First-principles data

compound	symmetry	theory	remark	result
P-3m1 Sc2C(0001) on P63/m Si3N4(10-10)	-	r2SCAN+rVV10 with HSE06 band edges	this method failed a lab check: a barrier's change between two metals on one substrate	n-type barrier height 3.25 eV; p-type barrier height 2.54 eV
Mo₀.₇₅W₀.₂₅S₂/WS₂ heterobilayer	-	r2SCAN+rVV10 with HSE06 band edges	-	conduction-band edge of the top layer above that of the bottom layer -0.270 eV
barium lead fluoride BaPbF₄	No. 123	DFT-r2SCAN	-	E_form -3.4 eV atom⁻¹
Ni(001)/SnO₂(101)	-	r2SCAN+rVV10	this method failed a lab check: a work of adhesion's change between two substrates	separation work 2.49 J m⁻²; work of adhesion (limited to the metal's work of cohesion) 2.49 J m⁻²; equilibrium contact angle 98.3 deg
Hf₃Mn electrode on a-Al₂O₃	-	DFT-r2SCAN	a learned potential made the glass; this method failed a lab check: effective work function on HfO₂	gate electrode EWF 3.76 eV
Si₀.₁₈₇₅Ge₀.₇₁₈₇₅Sn₀.₀₉₃₇₅/Ge heterostructure (substrate: Ge(001))	-	HSE06 + SOC	-	conduction-band edge of the second layer above that of the first layer -0.00776 eV; valence-band edge of the first layer above that of the second layer 0.0170 eV; theoretical band gap of the first layer 0.707 eV; theoretical band gap of the second layer 0.716 eV
tetragonal CuGaS₂(110) covered by cubic TiCoSb(110)	-	r2SCAN+rVV10	-	ideal work of separation (W_sep) 1.61 J m⁻²; minimum interfacial distance 2.28 Å; interfacial dipole shift -0.904 eV
rhombohedral ZnTiO₃(0001) contacted by tetragonal WSi₂(110)	-	r2SCAN+rVV10 with HSE06 band edges	this method failed a lab check: a barrier's change between two metals on one substrate	n-type barrier height 1.49 eV; p-type barrier height 3.27 eV